[PET-OMat-S (machine-learned potential)] Hf3ScGe4Sb4 in Fmm2: volume = 21 Å3/atom
[optPBE-vdW] AgNiCuAl in Pmmm: volume = 14 Å3/atom
[GGA-PBEsol] CdZn4Se2Te3 in C2/m, pressurized to 1.5 GPa: volume = 21 Å3/atom
[DFT-LDA] Ge2Sb4SeTe7 in Pm: volume = 29 Å3/atom